Simulation summary

BaMgF4 (space group Cmcm), Cu substituting for Mg, 1 in 4 | MS-B86bl | net spin moment of the cell 1 μB | largest spin moment on one atom 0.778 μB
RbNaTeBr6 (space group No. 149), neutral native Rb interstitial, supercell of 27 atoms | mTASK | net spin moment of the cell 1 μB | largest spin moment on one atom 0.174 μB
ordered BaSe0.5Te0.5 (space group No. 166), Sb replacing Te, 1 in every 7 substituted | DFT-r2SCAN | net spin moment of the cell 1 μB
Mg3Cd3S4Te2 (space group No. 156), As replacing Te (next to 3 Cd and 1 Mg), 1 in every 8 substituted | DFT-r2SCAN (remark: doubtful: the moment doesn't fit the electron count, so bands are partly filled on this k-mesh) | net spin moment of the cell 0.556 μB | largest spin moment on one atom 0.171 μB
SnTiO3 (space group No. 2), Bi replacing Sn, 1 in every 6 substituted | DFT-PBEsol (remark: doubtful: it relaxed to a cell whose proportions differ from the given one's by over 8%) | net spin moment of the cell 0.998 μB | largest spin moment on one atom 0.169 μB
M'-gadolinium orthotantalate, La replacing Gd, 1 in every 4 substituted | mTASK | net spin moment of the cell 21 μB | largest spin moment on one atom 6.775 μB
TiMnRhSn (space group No. 216), neutral Ti vacancy defect, supercell of 32 atoms | DFT-PBEsol (remark: doubtful: the moment doesn't fit the electron count, so bands are partly filled on this k-mesh) | net spin moment of the cell 3.78 μB | largest spin moment on one atom 1.522 μB
SrCr4Se8 (space group No. 166), Ta replacing Cr (site 1 of 2), 1 in every 8 substituted | DFT-HSE06 | net spin moment of the cell 19.62 μB | largest spin moment on one atom 3.041 μB
scheelite-type ScVO4 (space group I41/a), neutral V vacancy, 24-atom cell | PBEsol+U | net spin moment of the cell 4.999 μB | largest spin moment on one atom 0.795 μB
Zn3STe2 (space group No. 186), neutral H at an interstitial site, supercell of 36 atoms | TM (remark: doubtful: the moment doesn't fit the electron count, so bands are partly filled on this k-mesh) | net spin moment of the cell 0.879 μB | largest spin moment on one atom 0.175 μB
Hf3VO8 (space group No. 12), F replacing O (site 3 of 3), 1 in every 32 substituted | DFT-r2SCAN | net spin moment of the cell 5 μB | largest spin moment on one atom 1.262 μB
SrMnF5 (space group No. 15), Cd replacing Mn, 1 in every 4 substituted | DFT-PBEsol (remark: not the ground state) | net spin moment of the cell 11 μB | largest spin moment on one atom 3.037 μB
Bi4Si3O12 (space group I-43d), Zn substituting for Si, 1 in 6 | DFT-PBEsol | net spin moment of the cell 1.998 μB | largest spin moment on one atom 0.148 μB
β-HgS (space group F-43m), V substituting for Hg, 1 in 27 | DFT-r2SCAN (remark: doubtful: the moment doesn't fit the electron count, so bands are partly filled on this k-mesh) | net spin moment of the cell 2.25 μB | largest spin moment on one atom 1.834 μB
orthorhombic zinc silicon nitride, vanadium replacing Si, 1 in every 8 substituted | DFT-r2SCAN | net spin moment of the cell 1 μB | largest spin moment on one atom 0.818 μB
Ga7P5Sb2 (space group No. 8), Zn replacing Ga (site 3 of 7), 1 in every 21 substituted | DFT-PBEsol (remark: doubtful) | net spin moment of the cell 0.242 μB | largest spin moment on one atom 0.030 μB